Simulation summary

crystal, functional, remark, free energy of adsorption with harmonic vibrational contributions at 200 °C and 10 Pa [eV], free energy of adsorption with harmonic vibrational contributions at 300 °C and 10 Pa [eV], free energy of adsorption with harmonic vibrational contributions at 400 °C and 10 Pa [eV]
SiH2Cl2 on Mo(110), r²SCAN+rVV10//rev-vdW-DF2, "the same calculation in rev-vdW-DF2 missed its lab check on binding energies; some starts fell apart, so it may be short-lived", -1.66, -1.41, -1.15